Simulation summary

1. As4 Be1 Ga2 Li2 Zn1 (P$\bar{4}$m2): r2SCAN+rVV10 mean atomic volume 18.2 Å3/atom